First-principles data

Mg1 Pb1 Se3 Sn1 [P3m1, trigonal], (11-20) face, film 4.1 angstroms in thickness by PBEsol → IP 5.13 eV
Bi1 S2 Sc1, (010) surface slab, approximately 7 Å in thickness, {11-20}-oriented in the parent hexagonal frame, lanthanum in place of the outermost scandium by HSE06 (remark: doubtful: the cells may differ in a second way, such as a distortion that only some of them made, so their differences needn't come from the stated change) → IP 2.99 eV
Mo3 S2 Se8 W2 [Cm, monoclinic], atomically thin sheet, 1L nanosheet by rVV10 → IP 5.45 eV
Ge2Bi2Se5 [Cm], (010) surface, 11.5 Å film by r2SCAN+rVV10 → IP 4.79 eV
ordered Hg0.75Zn0.25Te [R3m, rhombohedral], (11-20) face, film 9.1 angstroms in thickness by HISS → IP 5.68 eV
Cu2HfS3 [P21/m], (010) surface, 3.6 Å film by HISS → IP 6.43 eV
Pb1 S1 Se1 Sn1 [Cm, monoclinic], (010) face, film 8.5 angstroms in thickness by HSE06 → IP 5.51 eV
Mg2ZnO3 [Cmc21], (100) surface, 9.8 Å film by LDA → IP 5.54 eV
Mo1 O6 Si2 [C2/c, monoclinic], (001) face, film 7.3 angstroms in thickness by HSE06 → IP 7.19 eV
Cs2Po5 [C2/m], (001) surface, 10.6 Å film by HSE06 → IP 3.50 eV
ordered In0.25Al0.75P [Cm, monoclinic], (010) face, film 7.9 angstroms in thickness by LDA → IP 5.85 eV
CuBSSe [Cc], (010) surface, 7.2 Å film by PBEsol → IP 5.11 eV